Task: estimate the DFT-LDA result for Co4AgAuZn2 (P21/m) (2/2 superlattice).
Answer: mean distance from Au to its 12 nearest neighbours 2.614 Å and mean distance from Ag to its 12 nearest neighbours 2.614 Å